## SmOF (Pnma), (010) surface, 5.6 Å film
PET-OMat-S (machine-learned potential) results
surface energy: 1.04 J/m²

## orthorhombic Hf₂O (No. 58), (001) surface, 7.9 Å thick
vdW-DF-cx results
remark: doubtful: it includes the strain energy of another functional's geometry
surface energy: 2.29 J/m²

## rhombohedral Pt₄Rh (No. 166), (0001) surface, 11.2 Å thick
DFT-r2SCAN results
surface energy: 1.57 J/m²

## orthorhombic Ni₂Si₂TaTi (No. 38), (010) surface, 3.9 Å thick
DFT (LDA) results
remark: doubtful: it includes the strain energy of another functional's geometry
surface energy: 2.47 J/m²

## orthorhombic GaLa₂NiSi₂ (No. 44), (100) surface, 6.2 Å thick
DFT-PBEsol results
surface energy: 1.43 J/m²

## tetragonal Ag₃Zr₂ (No. 129), (100) surface, 7.0 Å thick
DFT-HSE06 results
remark: doubtful: it includes the strain energy of another functional's geometry
surface energy: 1.68 J/m²

## tetragonal NbO₃Sr (No. 140), (100) surface, 8.5 Å thick
DFT-HSE06 results
remark: doubtful: it includes the strain energy of another functional's geometry
surface energy: 1.35 J/m²

## orthorhombic Al₂MgPdPt₂Zr₃ (No. 38), (110) surface, 5.2 Å thick
PET-OMAD-S (machine-learned potential) results
surface energy: 1.86 J/m²

## tetragonal SSiY₂ (No. 141), (110) surface, 9.9 Å thick
DFT-HSE06 results
remark: doubtful: it includes the strain energy of another functional's geometry
surface energy: 1.46 J/m²

## rhombohedral CuGa₄Ni₂Y (No. 166), (101̄0) surface, 3.5 Å thick
DFT-PBEsol results
remark: doubtful: the cells may differ in a second way, such as a distortion that only some of them made, so their differences needn't come from the stated change
surface energy: 1.57 J/m²

## orthorhombic BCo (No. 62), (110) surface, 3.9 Å thick
DFT-r2SCAN results
remark: doubtful: it includes the strain energy of another functional's geometry
surface energy: 2.68 J/m²

## rock salt BrK, (001) surface, 16.4 Å thick
DFT-PBEsol results
surface energy: 0.12 J/m²

## Cr2CoB2 (P4/mbm), (101) surface, 6.5 Å film
DFT-PBEsol results
remark: doubtful
surface energy: 3.98 J/m²

## orthorhombic Cr₅V (No. 65), (100) surface, 12.0 Å thick
DFT-r2SCAN results
surface energy: 3.49 J/m²

## TiNb2Mo6 (P-1), (001) surface, 15.1 Å film
SevenNet-l3i5 (machine-learned potential) results
surface energy: 2.74 J/m²

## monoclinic CoGeSc₂Si (No. 12), (010) surface, 5.9 Å thick
DFT-r2SCAN results
surface energy: 2.08 J/m²

## hexagonal CuNiSr₂ (No. 194), (101̄0) surface, 3.6 Å thick
HSEsol results
remark: doubtful: it includes the strain energy of another functional's geometry
surface energy: 0.81 J/m²

## tetragonal AgAuZr₄ (No. 123), (101) surface, 12.5 Å thick
DFT-PBEsol results
surface energy: 1.90 J/m²

## tetragonal Ge₃LaPt (No. 107), (100) surface, 9.0 Å thick
WC results
remark: doubtful: it includes the strain energy of another functional's geometry
surface energy: 0.91 J/m²

## tetragonal K₂Se₄TlV (No. 121), (001) surface, 7.6 Å thick
PET-MAD-S 1.6 (machine-learned potential) results
surface energy: 0.19 J/m²

## tetragonal NbPdTa (No. 129), (100) surface, 4.9 Å thick
MACE-MPA-0 (machine-learned potential) results
surface energy: 2.39 J/m²

## Nb5Cr4Al (P4/mmm), (110) surface, 8.8 Å film
HISS results
remark: doubtful: it includes the strain energy of another functional's geometry
surface energy: 2.87 J/m²

## Sn5Te6 (C2/m), (110) surface, 6.2 Å film
DFT-PBEsol results
surface energy: 0.25 J/m²

## Rh4CuAl5 (P4/mmm), (101) surface, 11.6 Å film
HISS results
remark: doubtful: it includes the strain energy of another functional's geometry
surface energy: 2.75 J/m²